First-principles data

According to PBEsol, Li4CuNBrCl (space group No. 44) ((010)-plane biaxial strain: -1%) has an elastic strain energy of 1.214 meV atom⁻¹ and an average in-plane normal stress (+ tensile, − compressive) of -1.231 GPa.
According to PBEsol, 2H-indium arsenide (ε_[0001] = +0.8%, uniaxial) has an elastic strain energy of 0.529 meV atom⁻¹ and a uniaxial stress (tension positive) of 0.753 GPa.
At the PET-OMAD-S (machine-learned potential) level, Au4AgIn (space group C2/m) (-0.8% uniaxial strain along [001]) shows an elastic strain energy of 0.201 meV atom⁻¹ and a uniaxial stress (tension positive) of -0.486 GPa.
At the PET-OMAD-S (machine-learned potential) level, In4GaSb5 (space group No. 44) ((001)-plane biaxial strain: -1.2%) shows an elastic strain energy of 1.772 meV atom⁻¹ and an average in-plane normal stress (+ tensile, − compressive) of -0.714 GPa.
According to PBEsol, YScGe2O7 (space group No. 5) ((001)-plane biaxial strain: -1.6%) has an elastic strain energy of 4.002 meV atom⁻¹ and an average in-plane normal stress (+ tensile, − compressive) of -3.105 GPa.
According to MACE-MPA-0+D3(BJ) (machine-learned potential), BaS2 (barium disulfide) (space group No. 71) (+3.6% (010) biaxial strain, out-of-plane dimension fixed) has an elastic strain energy of 17.63 meV atom⁻¹ and an average in-plane normal stress (+ tensile, − compressive) of 2.421 GPa.
According to r²SCAN, Sr2AlO3H (space group I4mm) (+1.5% biaxial strain in the (110) plane) has an elastic strain energy of 4.249 meV atom⁻¹ and an average in-plane normal stress (+ tensile, − compressive) of 3.388 GPa.
At the MEAM (force field) level, PdCu2 (space group No. 12) (ε_[100] = +1.2%, uniaxial) shows an elastic strain energy of 0.588 meV atom⁻¹ and a uniaxial stress (tension positive) of 1.299 GPa.